Formula, Case, Method, Remark, Result
"model Ru native oxide: disordered RuO2 overlayer on Ru(0001), 3.8 OH per nm²", "reaction C4H12NOSi* + H* → C4H13NOSi at a full inhibitor layer of bis(dimethylamino)dimethylsilane (bound by SiMe2(NMe2)2 + H* → SiC4H12N* + C2H7N; 1.9 per nm²), 1.57 nm² surface unit cell", optB88-vdW//r2SCAN+rVV10, r2SCAN+rVV10 missed its lab check on layers' densities and losses; its electronic state is in doubt; one patch of a glass that a learned potential made, energy barrier 0.46 eV; ΔE_rxn to the adsorbed products 0.34 eV; reaction energy with products at infinite separation 2.11 eV; desorption energy of the gaseous by-product 1.77 eV
bare W(110), "reaction [C4H9S]* + Si(OH)(OtBu)3 → OH* + [C4H9S]Si(OtBu)3 (Si(OH)(OtBu)3 = tris(tert-butoxy)(hydroxy)silane) at a full inhibitor layer of butanethiol (bound by BuSH → C4H9S* + ½ H2; 6.1 per nm²), 1.48 nm² cell", rev-vdW-DF2//r2SCAN+rVV10, "not checked against measurements; a surface atom is drawn up, over an unknown barrier; an inhibitor lifts off the surface, over an unknown barrier; from a constrained structure, not a true saddle", apparent barrier (transition state vs. separated reactants) 11.61 eV; activation energy Ea referenced to the adsorbed state 12.16 eV
α-cristobalite SiO2(101) with 4.9 NH2 per nm², "reaction N-H* + Hf(MeCp)2Me(OMe) → N-Hf(MeCp)2(OMe)* + CH4 (Hf(MeCp)2Me(OMe) = methoxo(methyl)bis(methylcyclopentadienyl)hafnium), 1.63 nm² cell", r2SCAN+rVV10, "the slab has a lower form; the surface is metastable, as it has a lower form", bond distance of the new Hf-N bond in the final state 2.10 angstrom
uncovered WC(0001) terminated by W, "reaction HfCp(NMe2)3 → Hf(NMe2)3* + C5H5* (HfCp(NMe2)3 = (cyclopentadienyl)tris(dimethylamido)hafnium), 0.88 nm² surface unit cell", RPBE//r2SCAN+rVV10, not checked against measurements, "ΔE, separated reactants → adsorbed products, annealed surface 0.89 eV"
wurtzite CoO(0001) with 5.7 bridging OH per nm² (a model of cobalt's native oxide), "reaction O-H* + HfCp2Me2 → O-Hf(C5H5)2Me* + CH4 (HfCp2Me2 = bis(cyclopentadienyl)dimethylhafnium), 1.40 nm² cell", rev-vdW-DF2//r2SCAN+rVV10, not checked against measurements; this method nearly closes the oxide's gap, "reaction energy to the adsorbed products, relative to the separated reactants -2.00 eV; ΔE, separated reactants → separated products -1.83 eV; annealed-surface reaction energy, separated reactants to separated products -2.18 eV; desorption energy of the gaseous by-product 0.17 eV"
clean C54-TiSi2(001), "reaction C4H7O* + H2O → butanal + OH* at a full inhibitor layer of butanal (bound by butanal → C4H7O* + H*; 3.8 per nm²), 1.57 nm² surface unit cell", optB88-vdW//r2SCAN+rVV10, r2SCAN+rVV10 missed its lab check on layers' densities and losses; the saddle covers only part of the step; the slab has a lower form, activation energy Ea referenced to the adsorbed state 0.14 eV; apparent barrier (transition state vs. separated reactants) -0.38 eV
bare Cu(111) versus α-cristobalite SiO2(101) with 4.9 Si-H per nm², "initial uptake of (cyclopentadienyl)tris(dimethylamido)hafnium with no inhibitor, at 10 Pa precursor", transition-state theory on optB88-vdW//r2SCAN+rVV10 (no better than guessing on published processes), "r2SCAN+rVV10 missed its lab check on sticking probabilities; first steps on ideal surfaces, not a film's selectivity; the limits are for a further step that takes 1 s or no time; this approach missed its lab check on selectivity; uptake on Cu(111) may be too high; uptake on H-terminated cristobalite may be too low", lower limit of log10 of the uptake rate on Cu(111) over that on H-terminated cristobalite at 150 °C 9.7; lower limit of log10 of the uptake rate on Cu(111) over that on H-terminated cristobalite at 250 °C 8.8; lower limit of log10 of the uptake rate on Cu(111) over that on H-terminated cristobalite at 350 °C 7.7; upper bound of lg(r(Cu(111))/r(H-terminated cristobalite)) at T = 150 °C 33.1; upper bound of lg(r(Cu(111))/r(H-terminated cristobalite)) at T = 250 °C 27.7; upper bound of lg(r(Cu(111))/r(H-terminated cristobalite)) at T = 350 °C 23.6
OH-terminated wurtzite ZnO(0001) with a bridging hydroxyl density of 5.6 nm⁻², "reaction Ru(tmm)(CO)3 → Ru(tmm)(CO)2* + CO (Ru(tmm)(CO)3 = tricarbonyl(trimethylenemethane)ruthenium) at a full inhibitor layer of (dimethylamino)trimethylsilane (bound by SiMe3(NMe2) + H* → SiC3H9* + C2H7N; 2.8 per nm²), less one molecule per cell,, 1.44 nm² surface unit cell", r2SCAN+rVV10, not checked against measurements; the polar slab has an unscreened field, "reaction energy to the adsorbed products, relative to the separated reactants 0.38 eV; ΔE, separated reactants → separated products 0.38 eV"